First-principles data

With PW91, we obtain for a (100)-oriented surface of orthorhombic titanium tantalum silicide (TiTaSi$_{2}$) (space group Immm) (film 5.4 angstroms in thickness) a work function Φ of 4.19 eV.